Calculations on a substitutional Cu impurity at the Pt site (Cu_Pt) (site 2 of 2) in D022 Pt3V (1 of 24 replaced) with r2SCAN meta-GGA yield a density of states within about 0.4 eV of the Fermi level of 0.807 states/eV per atom, a spin polarisation near the Fermi level of 37.46 %, a net spin moment of the cell of 8.319 μB and a largest spin moment on one atom of 1.385 μB.
With rVV10, we obtain for a substitutional Al impurity at the Pt site (Al_Pt) (site 2 of 4) in Pt9SnZn2 (P4/mmm) (1 of 18 replaced) a density of states within about 0.4 eV of the Fermi level of 0.563 states/eV per atom.
Calculations on a substitutional Cu impurity at the Ni site (Cu_Ni) in NbNi2Si2 (I4/mmm) (1 of 10 replaced) with HISS yield a density of states within about 0.4 eV of the Fermi level of 0.262 states/eV per atom.
With HSE06 hybrid DFT, we obtain for AsBi2La4N2 (C2/m) (remark: doubtful: it includes the strain energy of another functional's geometry) an energy of formation of -1.31 eV per atom.